DFT results

crystal & symmetry & theory & heat of formation [eV/atom] \\
\hline
cubic LiPt$_{7}$ & Fm$\bar{3}$m, No. 225 & PBEsol & -0.25 \\
MgAgP & Pnma & MACE-MPA-0 (machine-learned potential) & -0.28 \\